GGA-PBE predicts that the v_O⁰ defect (site 2 of 4) in Bi2 Mo1 O8 Ti1 (C2) (24-site supercell) has a mean outward shift of the defect site's first shell of neighbours of 0.688 Å and a largest shift of a host atom of 0.699 Å.

GGA-PBE predicts that the v_Cr⁰ defect in Al1 Cr1 Mo1 (I4mm) (27-site supercell) (remark: doubtful) has a mean outward shift of the defect site's first shell of neighbours of -0.023 Å and a largest shift of a host atom of 0.121 Å.

GGA-PBEsol gives the v_Zn⁰ defect in Cd1 Se2 Zn1 (P-4m2) (biaxial ε_∥ = +3% on (001), 32 atoms/cell) a mean outward shift of the defect site's first shell of neighbours of -0.059 Å and a largest shift of a host atom of 0.116 Å.

rev-vdW-DF2 predicts that the Te_W⁰ defect (next to 6 Se) in Se1 Te1 W1 (P-6m2) (36-site supercell) has a mean outward shift of the defect site's first shell of neighbours of 0.221 Å and a largest shift of a host atom of 0.284 Å.